tetragonal AuCuPtTi (space group #119) by PET-MAD-S 1.6 (machine-learned potential) → formation energy per atom -0.52 eV atom⁻¹
tetragonal CdCu2S4Ti (space group #121) by PET-MAD-S 1.6 (machine-learned potential) → mean atomic volume 20.0 A^3/atom
orthorhombic CoO6Pt3 (space group #65) by PBEsol (remark: not the ground state) → magnetic moment per atom 0.30 Bohr magnetons per atom
tetragonal BPSi2 (space group #122) by r2SCAN → lowest zone-center optical phonon frequency (negative if imaginary) 217.0 1/cm
orthorhombic BiF5N2 (space group #71) by HSE06+D3(BJ) → calculated lowest direct band-gap energy E_dir 4.854 eV
tetragonal AgAlHg2S4 (space group #121) by r2SCAN → electron band mass 0.14 mₑ
triclinic AlPSe3Te (space group #1) by OFR2 → electron band mass 0.57 mₑ
Y2O3 (space group Pbcn), at 5 GPa by PBEsol → static relative permittivity 18.3; vs lab value: Y2O3 (Ia-3): static permittivity 15 (gate dielectric)